Computed values

trechmannite AgAsS2
functional: r²SCAN+rVV10
heat of formation: -0.18 eV/atom

Ti5C2N3 (R-3m)
functional: r2SCAN
heat of formation: -1.59 eV/atom